Q: What does PET-OMat-S (machine-learned potential) give for MoCoSi [Pnma]?
A: The lowest optical phonon at the zone centre (negative if imaginary) is 139.3 cm⁻¹.

Q: What does SevenNet-0+D3(BJ) (machine-learned potential) give for NaCdCO3F [P-6m2]?
A: The lowest optical phonon at the zone centre (negative if imaginary) is -82.43 cm⁻¹.

Q: What does DFT (r2SCAN) give for KAuTeSe2 [C2/c]?
A: The lowest optical phonon at the zone centre (negative if imaginary) is 26.77 cm⁻¹.

Task: estimate the DFT (PBEsol) result for La2Bi2In2O [I4/mmm].
Answer: lowest optical phonon at the zone centre (negative if imaginary) 39.82 cm⁻¹

Task: estimate the DFT (LDA) result for GeSSe [P63mc].
Answer: lowest optical phonon at the zone centre (negative if imaginary) 32.70 cm⁻¹

Task: estimate the PET-OMat-S (machine-learned potential) result for IrNi4Ag3 [P3m1].
Answer: lowest optical phonon at the zone centre (negative if imaginary) 30.16 cm⁻¹

Task: estimate the EAM (force field) result for Ti4CoCu8Al3 [P4/mmm] (remark: doubtful: it relaxed to a cell whose proportions differ from the given one's by over 8%).
Answer: lowest optical phonon at the zone centre (negative if imaginary) 36.16 cm⁻¹

Task: estimate the hybrid DFT (HSE06) result for Y3Ga2PbGe [Cm].
Answer: lowest optical phonon at the zone centre (negative if imaginary) 40.56 cm⁻¹

Task: estimate the DFT (PBEsol) result for ZnS [P3m1].
Answer: lowest optical phonon at the zone centre (negative if imaginary) 11.88 cm⁻¹

Q: What does DFT (LDA) give for Fe2PtAgNi4 [P4/mmm]?
A: The lowest optical phonon at the zone centre (negative if imaginary) is 123.8 cm⁻¹.

Q: What does DFT (PBEsol) give for Mg2Ta2O7 [Fd-3m]?
A: The lowest optical phonon at the zone centre (negative if imaginary) is -124.4 cm⁻¹, the mean electronic relative permittivity is 5.089, the long-wavelength refractive index (mean over directions) is 2.256 and the birefringence (extraordinary less ordinary index) is 0.000.

Task: estimate the hybrid DFT (HSE06) result for Ca2ZnSO6 [R-3].
Answer: lowest optical phonon at the zone centre (negative if imaginary) 91.76 cm⁻¹